DFT results

ωB97X-D3(BJ) gives an intermediate local minimum on the PES of the gas-phase insertion ZrF4 + SiF2 → Zr(SiF3)F3 (spin multiplicity 1, containing both the breaking and the forming bonds) a ΔS with respect to the free reactants at 298 K and 1 bar of -169.8 J/(mol K), a Zr···F separation in the additional bonding contact between the reactants of 2.27 angstrom, a Zr-F Mayer bond order (extra bond between the reactants) of 0.27 and an overall charge on the first reactant's atoms by Hirshfeld (stockholder) partitioning of -0.03 e.
r2SCAN gives an In atom (bonded to 5 O; 3.09 Å from the defect) at interstitial H (charge -1; as H on metal; nearest metals In at 1.8 Å, In at 2.0 Å, In at 3.1 Å, In at 3.2 Å and In at 3.2 Å) in In2O3 in the amorphous phase (remark: not checked against measurements; a learned potential made the glass; usually not the lowest form at this charge; without the cell's charged background, about 0.2 eV higher per unit of positive charge; with the core hole its sign may differ) an initial-state In 1s core-level binding energy shift relative to the In average in the defect-free film of 0.04 eV and a defect-induced initial-state shift in the In 1s binding energy of the same atom of 0.10 eV.